| crystal | symmetry | case | method | remark | result |
|---|---|---|---|---|---|
| conversion of cyclo[C(CH3)(SiI)CHCHCHCH]* to cyclo[C(CH3)(Si)CHCHCHCH]* + I* over PtSi(011) (Si-terminated, axes chosen so that b < a < c) | - | - | harmonic transition-state theory on optB88-vdW//rev-vdW-DF2 | the same calculation in rev-vdW-DF2 missed its lab check on barriers; the saddle has no imaginary mode on a rigid slab | base-10 logarithm of the forward reaction rate constant in s⁻¹ at 200 °C 11.7; base-10 logarithm of the forward reaction rate constant in s⁻¹ at 300 °C 11.8; base-10 logarithm of the forward reaction rate constant in s⁻¹ at 400 °C 11.9; log10 of the reverse rate constant in s⁻¹ at 300 °C, per site at unit coverages 8.7 |
| rock-salt MgO | - | Re_Mg, at the chemical-potential limit giving the lowest formation energy, Δμ(Re) = 0 eV, Δμ(Mg) = -3.48 eV (elemental references) | r2SCAN with HSE06 band edges | the defect may not keep this charge in a larger cell; an unsure finite-size correction; not checked against measurements | ΔE_f(q = +5) with the Fermi energy at the VBM -5.28 eV |
| gas-phase oxidative addition of N2H4 to RhCl(CO)2 to form Rh(NH2)2Cl(CO)2 | - | - | transition-state theory with Eckart tunneling on CCSD(T)//ωB97X-D3(BJ) | the same calculation in ωB97M-V missed its lab check on rates; spin-contaminated; may be far slower at low pressure; the pair may be trapped as a complex; its basis overbinds saddles with such heavy atoms, so the barrier is probably too low | log10(k_∞/cm³ molecule⁻¹ s⁻¹) at 100 °C -19.8; log10(k_∞/cm³ molecule⁻¹ s⁻¹) at 200 °C -18.7; log10(k_∞/cm³ molecule⁻¹ s⁻¹) at 300 °C -17.9; log10(k_∞/cm³ molecule⁻¹ s⁻¹) at 400 °C -17.3 |
| cubic Rh | No. 225 | interstitial F at the intrinsic stacking fault on (111) | PBEsol on r2SCAN geometries | not checked against measurements | ΔE_seg, most favourable site in the fault, negative values favouring segregation -0.033 eV |